formula  space group  system  method  remark  result
HfZrO4  P21/c  +3.38% shear strain between [001] and [010]  LDA  -  directionally averaged hole effective mass (harmonic mean) 1.918 m_0; ΔE vs. the undeformed cell 8.058 meV atom⁻¹; shear stress component 6.204 GPa
ClF₄P  P4/nmm  -  LDA  doubtful  directionally averaged hole effective mass (harmonic mean) 2.854 m_0